formula  symmetry  theory  remark  result
Pm-3m LuMg(100) on Fm-3m TiN(100)  -  r2SCAN+rVV10  -  work of separation 2.06 J/m²; shortest distance across 2.24 Å; contact potential 0.406 eV
ThO$_{2}$(110) (Fm$\bar{3}$m) grown on Si$_{3}$Ge(112) (P$\bar{4}$m2) [diamond structure (110)]  -  r2SCAN+rVV10  -  work of separation 1.73 J/m²; shortest distance across 1.74 Å; interface dipole -3.81 eV
film of WSi$_{2}$(101) (I4/mmm) on Al$_{2}$O$_{3}$(0001) (R$\bar{3}$c)  -  r2SCAN+rVV10 with HSE06 band edges  this method failed a lab check: a barrier's change between two metals on one substrate  electron barrier 4.53 eV; hole barrier 3.67 eV
HfB2 on Si(001)  -  r2SCAN with HSE06 band edges  this method failed a lab check: a barrier's change between two nitrides or other such compounds on Si or Ge  electron barrier 0.432 eV; hole barrier 0.687 eV
ZnSnP$_{2}$(110) (I$\bar{4}$2d)/BaTiO$_{3}$(010) (Amm2) stack  -  r2SCAN+rVV10 with HSE06 band edges  -  valence offset (film less substrate) 3.20 eV; conduction offset (film less substrate) 1.41 eV
Li$_{2}$Te(111) (Fm$\bar{3}$m)/SnF$_{3}$(111) (Fm$\bar{3}$m) stack  -  r2SCAN+rVV10 with HSE06 band edges  -  valence offset (film less substrate) 2.13 eV; conduction offset (film less substrate) 1.08 eV
BaCdO2  Pnma  HSE06 with spin-orbit coupling where it matters, at 300 K  -  density-of-states mass of the holes in HSE06 3.48 mₑ
PtGe on GaP(001)  -  r2SCAN with HSE06 band edges  this method failed a lab check: a barrier's change between two contacts on one III–V crystal; this method failed a lab check: a barrier's change between two nitrides or other such compounds on Si or Ge  electron barrier 1.22 eV; hole barrier 1.01 eV
CdO(100) (Fm$\bar{3}$m) grown on SrTiO$_{3}$(100) (Pm$\bar{3}$m)  -  r2SCAN+rVV10  -  work of separation 1.58 J/m²; shortest distance across 2.12 Å; interface dipole -1.38 eV
PrPt$_{2}$(111) (Fd$\bar{3}$m) grown on Au(111) (Fm$\bar{3}$m), lattice match 2  -  r2SCAN+rVV10  -  work of separation 2.86 J/m²; shortest distance across 2.70 Å; contact potential -1.09 eV
MnSb(10$\bar{1}$1) (P6$_{3}$/mmc) grown on PbClF(001) (P4/nmm)  -  r2SCAN+rVV10  this method failed a lab check: work of separation  work of separation 0.628 J/m²
film of Ni$_{3}$P(110) (I$\bar{4}$) on FeSi(110) (P2$_{1}$3)  -  r2SCAN+rVV10 with HSE06 band edges  this method failed a lab check: a barrier's change between two metals on one substrate  electron barrier 0.794 eV; hole barrier 0.662 eV
Fm-3m Co2FeAl(111) on Im-3m W(111), fit 2  -  r2SCAN+rVV10  -  work of separation 5.29 J/m²; shortest distance across 2.38 Å; contact potential -0.310 eV
Ni(111) on SnO2-terminated BaSnO$_{3}$(001)  -  r2SCAN+rVV10 with HSE06 band edges  -  electron barrier 0.00663 eV
Fd-3m Ge(111) on R-3m RbLuO2(0001)  -  r2SCAN+rVV10 with HSE06 band edges  -  valence offset (film less substrate) 0.871 eV; conduction offset (film less substrate) -3.63 eV
P-4m2 AlInP2(112) [zincblende (110)] on Fd-3m Si(110), fit 2  -  r2SCAN+rVV10 with HSE06 band edges  -  valence offset (film less substrate) -0.507 eV; conduction offset (film less substrate) 0.564 eV